Calculated properties

## monoclinic HfO2, defect pair of N on the O site and Ta on the Hf site, charge -1, spin 1/2, on the O site with 4 Hf at a mean 2.20 Å, about C1 symmetry, nucleus: Ta with 6 O at 2.05 to 2.24 Å and 1 N at 2.12 Å, part of the defect and with the most spin
r2SCAN on HSE06 geometries results
net unpaired spin inside the atomic Voronoi polyhedron: 0.603 electrons

## Re_2 cluster on the clean GaN(10-10) surface, lowest-energy isomer identified, without surface reaction
PBEsol results
remark: the same calculation in r2SCAN+rVV10 missed its lab check; rests on an intact structure that is metastable against reacting with the surface
cluster binding energy per atom vs. separated adatoms on the surface (positive = bound): 1.12 eV
ΔE for detaching one adatom to infinite separation on the surface: 2.23 eV
E_form per atom (vs. bulk metal): 3.67 eV
energy released per atom on forming the adsorbed cluster from free gas-phase atoms (positive if exothermic): 5.12 eV

## Si vacancy defect near the (111) Si/Si3N4 interface, depth 1.7 Å in Si (interface 1), site coordinated by 4 Si
HSE06 results
remark: one site in one model; one charge is only metastable; the defect moves or rebonds away from this site; this method missed its lab check; includes rebonding
1D configuration coordinate offset ΔQ, charge states 0/-2: 14.0 amu^½ Å

## an extra Pt atom in amorphous HfO2, charge +2, Fermi level at mid-gap, mean over cells' lowest sites
r2SCAN+rVV10 on r2SCAN geometries results
remark: not checked against measurements; a learned potential made the glass; the glass settled further in some cells
solution energy relative to bulk Pt: 2.62 eV
dissolution energy with respect to a free Pt atom: -3.49 eV

## Al(N(CH3)2)2(dmap) adsorbed on Al-terminated Ni2Al3(10-11), dmap: 1-dimethylamino-2-propoxide
r2SCAN+rVV10//rev-vdW-DF2 results
remark: the same calculation in rev-vdW-DF2 missed its lab check
ΔE_ads (negative for stable adsorption): -3.19 eV
ΔEf (vs. Al(s), CH4(g), H2O(g), NH3(g), H2(g)): 4.09 eV

## Ni3Sn4 in C2/m
r2SCAN + Boltzmann transport results
remark: this method missed its lab check
phonon-limited resistivity at 673 K, xx component, along a: 48.0 μΩ cm
electron–phonon-limited resistivity ρyy(673 K) along b: 21.8 μΩ cm
electron–phonon-limited resistivity ρzz(673 K): 39.6 μΩ cm
xz element of the intrinsic (phonon) resistivity tensor at 673 K: 14.3 μΩ cm
orientationally averaged phonon-limited resistivity at 673 K: 30.7 μΩ cm

## diffusion of Ag along the coincidence interface between Rh(111) and Ti-terminated TiN(111), 16:13 coincidence cell, rotation angle 13.9°, TiN strained by -0.4% and -0.4%
r2SCAN results
remark: this method missed its lab check; an idealized interface; metastable, as the host can rebuild around the defect
segregation energy referenced to the solute's lowest-energy site in bulk Rh (negative values favor segregation): -0.35 eV

## ordered In0.25Al0.75P in #215, Ir on the In site, ordered phase of the alloy
DD-RSH-CAM results
d_min(Ir–P), q = +2: 2.27 Å
distance of the Ir atom from the lattice site, charge +2: 0.02 Å
d_min(Ir–P), q = +1: 2.28 Å
distance of the Ir atom from the lattice site, charge +1: 0.07 Å
d_min(Ir–P), q = 0: 2.31 Å
distance of the Ir atom from the lattice site, charge 0: 0.01 Å

## reactant complex (RC) for AlH(CH3)2 + (CH3)2NNH2 → Al(CH3N(CH3)NH)(CH3)2 + H2 (protolysis, gas phase), spin singlet
PBE0-D3(BJ)//ωB97X-D3(BJ) results
remark: not checked against measurements
enthalpy relative to the separated reactants at 298 K: -117.1 kJ/mol

## Ir in place of one Ta atom 3.3 Å below the Si-terminated TaSi2(10-12) surface
rev-vdW-DF2 results
Δz of Ir from the topmost clean-surface atoms (positive outward): -3.49 Å
Ir offset from the lattice site: 0.21 Å
shortest Ir–Si distance: 2.49 Å
shortest Ir–Ta distance: 3.10 Å
Bader charge of the iridium atom: -1.23 e
maximum displacement of the host atoms: 0.30 Å

## cubic BN, Cr interstitial, charge state 0, 1×10²⁰ defects per cm³
PBEsol (partly with r2SCAN force constants) + T-matrix and Boltzmann transport results
remark: the same calculation in r2SCAN missed its lab check; from a small supercell, whose images affect the defect strongly; rough, as a distortion around the defect is nearly unstable
mean inverse phonon lifetime at 3 THz from defect-induced force-constant changes alone: 120 ns⁻¹
mean inverse phonon lifetime at 4 THz from defect-induced force-constant changes alone: 680 ns⁻¹
mean inverse phonon lifetime at 6 THz from defect-induced force-constant changes alone: 84 ns⁻¹
mean inverse phonon lifetime at 8 THz from defect-induced force-constant changes alone: 130 ns⁻¹
mean inverse phonon lifetime at 12 THz from defect-induced force-constant changes alone: 250 ns⁻¹
mean inverse phonon lifetime at 16 THz from defect-induced force-constant changes alone: 220 ns⁻¹

## reaction Ni(PF3)* → Ni* + PF3* on Ni-terminated δ-Ni2Si(100) (axes b < a < c) precovered with 8.6 SiCl per nm², simulation cell of 1.05 nm² in the surface plane
RPBE//rev-vdW-DF2 results
remark: the layer rearranges into a higher form than its reference, and a lower one may exist; the layer has a lower arrangement that the search missed
activation energy (Ea) relative to the adsorbed reactant state: 0.11 eV

## gaseous CaI2, name: calcium diiodide
binary-encounter-Bethe (BEB) theory on G0W0 levels//ωB97X-D3(BJ) results
remark: not checked against measurements
total electron impact ionisation cross-section at 10 eV: 0.344 Å²
total electron impact ionisation cross-section at 12 eV: 2.84 Å²
total electron impact ionisation cross-section at 15 eV: 6.28 Å²
total electron impact ionisation cross-section at 20 eV: 10.1 Å²
total electron impact ionisation cross-section at 30 eV: 14.1 Å²
total electron impact ionisation cross-section at 50 eV: 15.6 Å²

## non-crystalline In-Ga oxide of metal composition In:Ga = 1:1, In atom (bonded to 5 O at 2.08 to 2.20 Å), non-defective cell, melt-quench realization 6
r2SCAN with semicore states results
remark: such values missed their lab check, which had only other elements; a learned potential made the glass
¹¹⁵In quadrupolar coupling constant C_Q: -134 MHz

## α-quartz SiO2 in #154, defect pair of N on the O site and Zr on the Si site, spin-1/2 center with charge +2 and roughly C1 symmetry
PBEsol on HSE06 geometries results
total net spin on nitrogen atoms: 0.55 electrons
total net spin on oxygen atoms: 0.42 electrons
total net spin on silicon atoms: 0.02 electrons
total net spin on zirconium atoms: 0.01 electrons

## ZnO, Cr on the Zn site, charge state +2, 2 unpaired electrons, free-carrier scattering neglected, defect concentration 1 × 10²⁰ cm⁻³, directionally averaged
r2SCAN + T-matrix and Boltzmann transport results
remark: this method missed its lab check on dopants that give free carriers; the defect's scattering is probably a little low; leaves out scattering by the defect's spin or reorientation
κL reduction at 300 K: 24 %
extra thermal resistivity at T = 300 K: 6.7 m K/kW

## Sb2Te3, recoiling Sb atom, tetradymite structure, PKA bonded to 6 Te, 140-atom supercell at 0 K, r2SCAN+rVV10 lattice, recoil along [-0.49 -0.51 1 -0.26], 24° from the nearest bond direction, impact parameter 1.3 Å with the Te atom 2.9 Å ahead, single trajectory at 13.1 eV recoil energy
r2SCAN molecular dynamics results
E_pot(t = 861.74 fs) − E_pot(perfect crystal): 6.76 eV
E_pot(t = 1289.24 fs) − E_pot(perfect crystal): 5.19 eV

## Zr at a Σ = 13 (31-40)[0001] symmetric tilt GB in hexagonal close-packed Ru, one solute per 0.83 nm² of boundary area
PBEsol results
remark: only its sign in r2SCAN was checked against measurements
ΔW_sep per solute atom (Rice-Wang), as-cleaved solute site, negative for embrittlement: 0.04 eV

## wurtzite ZnO with scandium substituted on 8.33% of cation sites and a compensating cation-vacancy concentration of 4.17% of cation sites, no applied stress, one SQS realization with cell contents Zn42Sc4O48, uniformly poled (one domain)
LDA results
remark: not checked against measurements
e31: -0.57 C/m²
e15: -0.42 C/m²
thin-film piezoelectric stress constant e31,f (clamped): -1.75 C/m²

## α-Al2O3, Mo interstitial, charge +2, spin 1, about S6 symmetry, nucleus: O with 4 Al at 1.87 to 1.97 Å, 4.25 Å from the atom with the most spin, mean of 6 alike
PBEsol on HSE06 geometries results
a_iso(¹⁷O): -0.60 MHz
anisotropic part b of the ¹⁷O hyperfine interaction (A∥ = a_iso + 2b): -0.26 MHz
electric quadrupole interaction constant eQV_zz/h of O-17: 2.12 MHz
net unpaired spin inside the atomic Voronoi polyhedron: 0.002 electrons

## β-Ga2O3, defect pair of Ti on the Ga site and Zn on the Ga site, charge +1, spin 1/2, on the Ga site with 4 O at a mean 1.84 Å and the Ga site with 6 O at a mean 2.00 Å, about C1 symmetry, nucleus: Ga with 4 O at 1.81 to 1.91 Å, 1.91 Å from the atom with the most spin
HSE06 results
remark: the isotropic part lacks core polarization
isotropic hyperfine parameter a(⁶⁹Ga): -64.3 MHz
anisotropic part (A∥ − a_iso)/2 of the ⁶⁹Ga hyperfine interaction: -1.03 MHz

## cyclo[CCHCH(O)CHCH]* + O* → cyclo[CCCHCH(O)CH]* + OH* on Ir(100)
harmonic transition-state theory on rev-vdW-DF2 results
remark: this method missed its lab check on barriers
log10 of the forward rate constant in s⁻¹ at 200 °C, per site at unit coverages: 1.8
log10 of the forward rate constant in s⁻¹ at 300 °C, per site at unit coverages: 3.8
log10 of the forward rate constant in s⁻¹ at 400 °C, per site at unit coverages: 5.1
300 °C reverse rate constant per site at unit coverages, log10(k/s⁻¹): 2.9

## short-circuited W(110)/Pca2_1-HfO2(001)/W(110) heterostructure, 8 cation planes thick, bcc W strained to fit the film, abrupt single-domain model, polarization counted from cubic fluorite, with 1/2 O added for each outermost cation at its top interface, polarized toward the top interface, planes counted from the interface that the polarization points away from
r2SCAN+rVV10 results
remark: not checked against measurements
local density of states at the Fermi energy in cation plane 1: 0.11 per eV per cation
local density of states at the Fermi energy in cation plane 2: 0.0057 per eV per cation
local density of states at the Fermi energy in cation plane 3: 0.00029 per eV per cation
local density of states at the Fermi energy in cation plane 4: 2e-05 per eV per cation
local density of states at the Fermi energy in cation plane 5: 3.4e-05 per eV per cation
local density of states at the Fermi energy in cation plane 6: 0.00040 per eV per cation

## monolayer CuBiP2Se6 in the CuInP2S6 structure, zero polar displacement, clamped to the polar-phase cell
HSE06 on r2SCAN+rVV10 geometries results
remark: not checked against measurements
energy relative to the polar phase: 85.96 meV per 10-atom cell

## Zn_4 cluster on the clean TiC(100) surface, adsorption only, no surface reaction
r2SCAN+rVV10 results
remark: this method missed its lab check
energy of the heaped or upright form relative to the flat-lying form: 0.53 eV

## gas-phase dissociative ionization e⁻ + ZnMe(SiMe3) → ZnMe + SiMe3⁺ + 2 e⁻
CCSD(T)//ωB97X-D3(BJ) results
remark: not checked against measurements
thermochemical threshold at 0 K: 9.27 eV

## amorphous indium gallium zinc oxide with an atomic ratio of In:Ga:Zn = 2:3:1, O atom (of a hydroxyl; neighbours In at 2.20 Å (which has 6 O), In at 2.24 Å (5 O), In at 2.26 Å (5 O); H at 0.980 Å; 0.98 Å from the defect) at interstitial H (charge +1; as a hydroxyl; nearest metals Zn at 2.5 Å, Ga at 2.6 Å, In at 2.6 Å, In at 2.7 Å and In at 2.7 Å)
LAK with a full core hole on r2SCAN geometries results
remark: such values missed their lab check; a learned potential made the glass
E_onset(with defect) − E_onset(without defect) for the same atom's O K-edge absorption: 2.38 eV
E_centroid(with defect) − E_centroid(without defect) for the same atom's O K-edge absorption: 0.99 eV

## amorphous InGaZnO4 surface carrying 6.9 × 10¹⁴ OH/cm², band of the W-F stretch of F bonded to W (mixed with the W-O stretch of OH bonded to Ga and W; skeletal bend at W bonded to five F and two O; the 3rd highest in wavenumber of 3 such; one mode per cell) at the reacting site before the step O-WF5* + H2O → O-WF4(OH)* + HF (earlier: WF6 binds at O-H and loses F as HF), lateral cell size 1.2 nm²
PBEsol results
remark: not checked against measurements; one small patch, and a learned potential made the glass
IR intensity per cell with the field normal to the surface: 1.1 km/mol

## bare TiN(100), one impact of a neutral 50 eV Ar atom, incident along the normal, aimed at a point 0.1 Å from the highest atom, which is N, on a line that passes 0.10 Å from N at the top and 0.10 Å from Ti 2.2 Å below the top, slab at 0 K, at the moment of the greatest force on the projectile
r2SCAN molecular dynamics results
remark: one trajectory, not a mean
force on the incident particle: 34.7 eV/Å
distance between the projectile and the nearest N atom: 1.28 Å
projectile position along the inward surface normal, with the highest host atom as zero: -0.74 Å
projectile kinetic energy: 20.45 eV

## Si, substitutional S atom, charge +1, spin 1/2, about Td symmetry, nucleus: Si with 4 Si at 2.35 to 2.36 Å, 3.86 Å from the atom with the most spin, mean of 12 alike
r2SCAN on HSE06 geometries results
remark: the isotropic part lacks core polarization
isotropic ²⁹Si hyperfine parameter A_iso: -4.27 MHz
A_dip(²⁹Si) (A∥ = A_iso + 2A_dip): -0.50 MHz

## dissociation step Rh(CH2CHCH2)(CO)2(ad) → Rh(CH2CHCH2)(CO)(ad) + CO(ad) on Al/Rh-terminated RhAl(110) precovered with 15.8 × 10¹⁴ Rh atoms/cm², simulation cell of 1.01 nm² in the surface plane
rev-vdW-DF2 results
remark: this method missed its lab check on clean surfaces' barriers; it may split as it lands
activation energy (Ea) relative to the adsorbed reactant state: 0.15 eV

## Hf0.5Zr0.5O2 (polar orthorhombic Pca2₁) doped with Tm on 6.25% of the cation sublattice and charge-balanced by vacancies on 1.56% of O sites, zero stress, one Hf15Zr15Tm2O63 special quasirandom structure (SQS)
r2SCAN+rVV10 results
remark: not checked against measurements
mean optical dielectric constant: 4.82